Computed values

r²SCAN+rVV10 predicts that Hf4CN3 [Pm-3m] (remark: doubtful: it includes the strain energy of another functional's geometry) has an energy of mixing from HfN and HfC in the Fm-3m structure of -51.92 meV/atom.

r2SCAN predicts that Hf4C3N [Pm-3m] (remark: doubtful: it includes the strain energy of another functional's geometry) has an energy of mixing from HfN and HfC in the Fm-3m structure of -66.29 meV/atom.